First-principles data

Calculations on orthorhombic La₃RhAu (Cmcm) with PBEsol (remark: without LO-TO splitting) yield a top optical phonon of 140 cm⁻¹. With PET-OMat-S (machine-learned potential), we obtain for tetragonal Au₃AgIn₅ (I4̄m2) (remark: without LO-TO splitting) a top optical phonon of 142 cm⁻¹.